Q: What does DFT (r2SCAN) give for monoclinic SrYO2 (#11)?
A: The atomic volume is 19 Å³ per atom.

Task: estimate the DFT (r2SCAN) result for triclinic Ca5Zr3Ge6SiTeO28 (#1).
Answer: atomic volume 11 Å³ per atom

Task: estimate the r2SCAN+U result for trigonal CoPdZrO6 (#162).
Answer: atomic volume 11 Å³ per atom

Q: What does r2SCAN+rVV10 give for orthorhombic PdC (#63)?
A: The atomic volume is 12 Å³ per atom.

Q: What does DFT (r2SCAN) give for tetragonal Ba2Au (#129)?
A: The atomic volume is 48 Å³ per atom.

Task: estimate the DFT (r2SCAN) result for trigonal Ni2Cu3 (#164).
Answer: atomic volume 11 Å³ per atom

Q: What does DFT (r2SCAN) give for Ge3WN4 (P3m1)?
A: The atomic volume is 13 Å³ per atom.

Q: What does DFT (r2SCAN) give for monoclinic CuFe5N4 (#12)?
A: The atomic volume is 11 Å³ per atom.